Calculated properties

Within PBE+D3(BJ), willemite-II N4Si3 (remark: doubtful: it includes the strain energy of another functional's geometry) is found to have a ΔE relative to P63/m of 74.08 meV per atom.
Within PW91, Ge3N4 (I-43d) is found to have a ΔE relative to P63/m of 56.00 meV per atom.